Computed values

Task: estimate the PBEsol result for N solute at the Σ19 (116)/[1-10] symmetrical tilt grain boundary of bcc W (area per solute atom of 0.62 nm²) (remark: the same calculation in r2SCAN missed its lab check).
Answer: segregation energy from interstitial solution in bulk tungsten to the energetically most favourable site (negative if bound) -2.69 eV